Crystal; Symmetry; Method; Remark; ΔH_mix relative to MgHg₄S₂Se₃ (Imm2) and BeHg₄S₂Se₃ (Imm2) [meV per atom]
Hg₈BeMgS₄Se₆; C2; LDA; doubtful: it includes the strain energy of another functional's geometry; -9.198